Computed values

Nb2Fe3Cu (#194) by DFT (r2SCAN) -> interband ε2 (3 eV) 17, interband ε2 (5 eV) 9.6